Ca5Ni2Pb in I4/mcm, no spin | DFT-r2SCAN | formation energy: -0.29 eV/atom
MnFeAl2 in I4/mmm | DFT-r2SCAN | largest atomic moment: 3.24 μB | size of the spin polarisation at Fermi level: 0.0 %
Rb₂NaAu₃Bi₂ intermetallic in P2₁/m, no. 11 | r2SCAN+rVV10 | volume: 30.4 Å³/atom
L21 ZnCo₂Ge | DFT-r2SCAN | formation energy: -0.03 eV/atom